DFT results

formula  case  method  remark  result
ferroelectric lithium tantalate  Ta-site Mn, atoms exchanged with reservoirs of the pure elements  rev-vdW-DF2 with HSE06 band edges  not checked against measurements  formation energy with Fermi level in mid gap 5.16 eV; most stable charge with Fermi level in mid gap -1 e
sphalerite-type cadmium telluride  Cd-site Ru  r2SCAN+rVV10 with HSE06 band edges  -  highest stable charge 2 e; lowest stable charge -1 e